Calculated properties

## ordered MgSe₀.₅S₀.₅ (P4̄m2, #115), temperature: 300
Boltzmann equation in the hybrid HSE06 results
mean phonon thermal conductivity at room temperature from Boltzmann transport with the HSE06 hybrid functional: 20.26 W/m·K
smallest principal value of the lattice thermal conductivity tensor at room temperature (HSE06): 17.4 W/m·K
κ_ph anisotropy ratio (max/min, 300 K, HSE06-BTE): 1.25
mean relative phonon linewidth at room temperature (BTE, HSE06): 0.72 %
wave-like tunneling fraction of κ_L at room temperature from the Boltzmann transport equation with HSE06: 0.40 %

## SbAs3O6 (P21), temperature: 300
Boltzmann equation in the hybrid HSE06+D3 results
mean phonon thermal conductivity at room temperature from Boltzmann transport with the HSE06 hybrid functional: 1.94 W/m·K
phonon thermal conductivity κ_ph in the direction where it is lowest, from the Boltzmann equation with HSE06 at room temperature: 1.02 W/m·K
κ_ph anisotropy ratio (max/min, 300 K, HSE06-BTE): 3.17
mean relative phonon linewidth at room temperature (BTE, HSE06): 2.25 %
wave-like tunneling fraction of κ_L at room temperature from the Boltzmann transport equation with HSE06: 8.57 %

## AlWO₄ (C2/m, #12), temperature: 300
Boltzmann equation in the hybrid HSE06 results
mean phonon thermal conductivity at room temperature from Boltzmann transport with the HSE06 hybrid functional: 32.32 W/m·K
phonon thermal conductivity κ_ph in the direction where it is lowest, from the Boltzmann equation with HSE06 at room temperature: 18.34 W/m·K
κ_ph anisotropy ratio (max/min, 300 K, HSE06-BTE): 2.45
mean relative phonon linewidth at room temperature (BTE, HSE06): 0.90 %
wave-like tunneling fraction of κ_L at room temperature from the Boltzmann transport equation with HSE06: 2.00 %

## wurtzite AlSb (P63mc), temperature: 300
Boltzmann equation in the hybrid HSE06 results
mean phonon thermal conductivity at room temperature from Boltzmann transport with the HSE06 hybrid functional: 48.86 W/m·K
phonon thermal conductivity κ_ph in the direction where it is lowest, from the Boltzmann equation with HSE06 at room temperature: 47.25 W/m·K
κ_ph anisotropy ratio (max/min, 300 K, HSE06-BTE): 1.05
mean relative phonon linewidth at room temperature (BTE, HSE06): 0.18 %
wave-like tunneling fraction of κ_L at room temperature from the Boltzmann transport equation with HSE06: 0.03 %
measured: AlSb (F-43m): thermal conductivity 0.6 W/(cm K) (298 K, lattice part)

## Be₂SiO₄ (R3̄, #148), temperature: 300
Boltzmann equation in the hybrid HSE06 results
mean phonon thermal conductivity at room temperature from Boltzmann transport with the HSE06 hybrid functional: 61.24 W/m·K
phonon thermal conductivity κ_ph in the direction where it is lowest, from the Boltzmann equation with HSE06 at room temperature: 51.14 W/m·K
κ_ph anisotropy ratio (max/min, 300 K, HSE06-BTE): 1.59
mean relative phonon linewidth at room temperature (BTE, HSE06): 0.31 %
wave-like tunneling fraction of κ_L at room temperature from the Boltzmann transport equation with HSE06: 1.34 %

## Bi₅V₃O₁₅ (P1, #1), temperature: 300
Boltzmann equation in the hybrid HSE06 results
mean phonon thermal conductivity at room temperature from Boltzmann transport with the HSE06 hybrid functional: 0.99 W/m·K
phonon thermal conductivity κ_ph in the direction where it is lowest, from the Boltzmann equation with HSE06 at room temperature: 0.80 W/m·K
κ_ph anisotropy ratio (max/min, 300 K, HSE06-BTE): 1.59
average frequency-normalised phonon broadening at room temperature at the HSE06 level: 5.1 %
HSE06 coherence fraction κ_C/(κ_P + κ_C) at room temperature: 45 %

## LiBa₂Mg₂Ga₅N₈ (P2/m, #10), temperature: 300
Boltzmann equation in the hybrid HSE06 results
mean phonon thermal conductivity at room temperature from Boltzmann transport with the HSE06 hybrid functional: 4.22 W/m·K
average frequency-normalised phonon broadening at room temperature at the HSE06 level: 1.7 %
wave-like tunneling fraction of κ_L at room temperature from the Boltzmann transport equation with HSE06: 8.00 %

## zeta-V₂O₅, temperature: 300
Boltzmann equation in the hybrid HSE06 results
mean phonon thermal conductivity at room temperature from Boltzmann transport with the HSE06 hybrid functional: 4.09 W/m·K
phonon thermal conductivity κ_ph in the direction where it is lowest, from the Boltzmann equation with HSE06 at room temperature: 1.83 W/m·K
κ_ph anisotropy ratio (max/min, 300 K, HSE06-BTE): 3.64
mean relative phonon linewidth at room temperature (BTE, HSE06): 3.14 %
wave-like tunneling fraction of κ_L at room temperature from the Boltzmann transport equation with HSE06: 13.39 %
measured: V2O5 (Pmmn): thermal conductivity 4.4 W/(m K) (298 K)

## ZnAl2SnN4 (P-42m), temperature: 300, grain: 20
Boltzmann equation in the hybrid HSE06 results
mean phonon thermal conductivity at room temperature from Boltzmann transport with the HSE06 hybrid functional: 76.64 W/m·K
phonon thermal conductivity κ_ph in the direction where it is lowest, from the Boltzmann equation with HSE06 at room temperature: 63.70 W/m·K
κ_ph anisotropy ratio (max/min, 300 K, HSE06-BTE): 1.30
mean relative phonon linewidth at room temperature (BTE, HSE06): 0.47 %
wave-like tunneling fraction of κ_L at room temperature from the Boltzmann transport equation with HSE06: 0.18 %
orientation-averaged phonon thermal conductivity at room temperature for a crystallite size of 20 nm, calculated with the HSE06 hybrid functional: 11.3 W/m·K

## CuAlF5 (C2/c), temperature: 300
Boltzmann equation in the hybrid HSE06 results
remark: without scattering by spins
mean phonon thermal conductivity at room temperature from Boltzmann transport with the HSE06 hybrid functional: 3.82 W/m·K
smallest principal value of the lattice thermal conductivity tensor at room temperature (HSE06): 2.34 W/m·K
lattice thermal conductivity anisotropy κ_max/κ_min at room temperature (HSE06): 2.4

## Ba₃(PO₄)₂ (R3̄m, #166), temperature: 300
Boltzmann equation in the hybrid HSE06 results
mean phonon thermal conductivity at room temperature from Boltzmann transport with the HSE06 hybrid functional: 1.44 W/m·K
phonon thermal conductivity κ_ph in the direction where it is lowest, from the Boltzmann equation with HSE06 at room temperature: 1.32 W/m·K
κ_ph anisotropy ratio (max/min, 300 K, HSE06-BTE): 1.26
average frequency-normalised phonon broadening at room temperature at the HSE06 level: 4.2 %
wave-like tunneling fraction of κ_L at room temperature from the Boltzmann transport equation with HSE06: 18.00 %

## ZnCo₃S₄ (I4̄2m, #121), temperature: 300
Boltzmann equation in the hybrid HSE06 results
remark: without scattering by spins
mean phonon thermal conductivity at room temperature from Boltzmann transport with the HSE06 hybrid functional: 48.22 W/m·K
phonon thermal conductivity κ_ph in the direction where it is lowest, from the Boltzmann equation with HSE06 at room temperature: 47.15 W/m·K
κ_ph anisotropy ratio (max/min, 300 K, HSE06-BTE): 1.03